Ti3Mo3Al2C4 (P3m1), +2% equibiaxial strain in (10-10), other strain components zero by GGA-PBE => mean distance to the nearest neighbour 2.238 Å, shortest distance from Mo to its first shell of neighbours 2.107 Å, longest distance from Mo to its first shell of neighbours 2.249 Å